Crystal; System; Functional; Remark; Result
P at the Σ3 (112)[1-10] symmetric tilt grain boundary (coherent twin) in bcc Mo; substituting for Mo, 8.22 solute atoms per nm²; LAK + Landauer transport; "the same calculation in r2SCAN missed its lab check on pure metals' clean boundaries; the solute changed the boundary's structure; may not be converged"; "increase in resistance-area product over the clean boundary 0.485 fΩ m²; resistance-area product 1.16 fΩ m²; mean reflection coefficient for electrons 57.2 %; ballistic Landauer conductance per unit area 0.4929 ×10¹⁵ S/m²"
Co (0001), bare; "tricarbonyl(trimethylenemethane)ruthenium adsorbed on a full inhibitor layer of 3-hexyne (bound by hexyne → C6H9* + ½ H2; 3.4 per nm²), 1.47 nm² supercell"; transition-state theory on optB88-vdW//r²SCAN+rVV10; "not checked against measurements; with estimated vibrations"; "log10(k_des/s⁻¹) for molecular desorption at 150 °C 11.5; log10(k_des/s⁻¹) for molecular desorption at 250 °C 12.6"
O vacancy in the vicinity of the a-In3GaZn2O8/a-HfO2 interface; d = 0.5 Å from interface 1 into a-In3GaZn2O8, first shell 1 Ga / 1 Hf / 1 Zn; hybrid DFT (HSE06); "one site in one model; shallow levels aren't counted; a lower structure may be missing"; "stable defect charge at EF − EV = 0, with EV that of a-In3GaZn2O8 2 e; most stable charge state when EF lies at the CBM of a-In3GaZn2O8 0.00 e"
bare TiN(100) surface; "surface Ti atom (bonded to 5 N, and to C of the adsorbate; 0.1 Å above the adsorbate-free surface's top heavy atom) beside intact adsorbed pyridine, θ = 0.86 nm⁻²"; RPBE ΔSCF on r²SCAN+rVV10 geometries; its lab check passed, but had no case like this; Ti 2p3/2 chemical shift referenced to the substrate's own Ti 2p3/2 line 0.19 eV